First-principles data

Calculations on the reaction MoCl5 → MoCl5* (between the inhibitors) at a full inhibitor layer of iodoethane (bound by EtI → C2H4* + I* + ½ H2; 2.7 per nm²) on clean W(110) (1.48 nm² of surface per supercell) with optB88-vdW//r2SCAN+rVV10 (remark: not checked against measurements; the inhibitors move aside, over an unknown barrier; the top may be a constrained point on the way into the layer) yield an energy of the transition state with respect to the separated reactants of -1.40 eV.
Calculations on the SiO2 model cluster SiF3-OSi(OSiH3)3 at the first transition state of its silicon–oxygen bond cleavage by HF in aqueous medium (3 further explicit waters, etchant at 1 mol/L, associative path; at this point: Si-F forms and H transfer) with B3LYP-D4/C-PCM yield a length of the Si–O bond to the leaving group of 1.588 Å, an imaginary frequency magnitude of 134 cm^-1, a length of the forming Si–F bond of 2.416 Å and an angle of the bond being formed to the leaving-group bond of 81 deg.
Calculations on AlHF2 adsorbate on Al3Ta(110), Al-terminated with RPBE//rev-vdW-DF2 (remark: the same calculation in rev-vdW-DF2 missed its lab check) yield a ΔE_ads (negative for stable adsorption) of -1.55 eV and an energy of formation from Al(s), HF(g) and H2(g) of -3.63 eV.
With ωB97M-V//ωB97X-D3(BJ), we obtain for the reaction SnH2(C2H4)(g) + e⁻ → SnH(C2H4)(g) + H⁻(g) (remark: not checked against measurements) a 0 K thermochemical threshold energy of 1.85 eV.
Calculations on an O atom (bonded to 1 In, 1 Ga and 1 Zn; 3.24 Å from the defect) at an O vacancy holding one H (charge -1; as H on metal; the missing O was bonded to 2 In, 1 Ga and 1 Zn; nearest metals Zn at 1.9 Å, In at 2.0 Å, In at 2.5 Å, Ga at 2.6 Å and Zn at 3.2 Å) in amorphous In-Ga-Zn oxide (In:Ga:Zn = 2:1:2) with LAK on r2SCAN geometries (remark: such values missed their lab check; a learned potential made the glass; metals trap two of the electrons, and in HSE06 such forms are almost never as stable as charge +1) yield an oxygen-17 quadrupolar coupling C_Q of 3.03 MHz.
With transition-state theory on optB88-vdW//r2SCAN+rVV10 (no better than guessing on published processes), we obtain for the initial uptake of MoCl5 after the inhibitor butanethiol (100 Pa; a full layer wherever it stays) on model Mo native-oxide surface (amorphous MoO3, 4.1 OH sites/nm²) with respect to amorphous SiO2 (4.1 OH sites/nm²) (P_prec = 10 Pa) (remark: r2SCAN+rVV10 missed its lab check on sticking probabilities; first steps on ideal surfaces, not a film's selectivity; one patch of a glass that a learned potential made; the limits are for a further step that takes 1 s or no time; the slab has a lower form; this approach missed its lab check on selectivity; uptake on SiO2 may be too low; uptake on oxidised Mo is rough) a lower limit of log10 of the uptake rate on oxidised Mo over that on SiO2 at 250 °C of -10.2, a lower limit of log10 of the uptake rate on oxidised Mo over that on SiO2 at 400 °C of -11.5, an upper limit of log10 of the uptake rate on oxidized Mo over that on SiO2 at 250 °C of 0.0 and an upper limit of log10 of the uptake rate on oxidized Mo over that on SiO2 at 400 °C of 0.4.
With rev-vdW-DF2, we obtain for Rh(211) with adsorbed CH2CHCHCHO a Bader charge on the adsorbate (net) of -0.39 e, an adsorbate-induced work function change, one adsorbate per 1.07 nm² of -0.31 eV and a highest unscaled harmonic adsorbate frequency ω_max of 3088 cm^-1.
With r2SCAN-D4/SMD//B3LYP-D4, we obtain for aqueous Si–Si bond cleavage in Si(SiH3)F2-SiH3 (a cluster model of silicon) by H2O with the assistance of NH3 (3 extra explicit H2O, [etchant] = 1 M, associative pathway) (remark: this method missed its lab check) a free energy of activation ΔG_act (25 °C, max. rise from reactants or any prior minimum) of 47.5 kJ/mol and a per-bond log10 TST rate (rate in s⁻¹) for 1 M etchant at T = 25 °C of 4.5.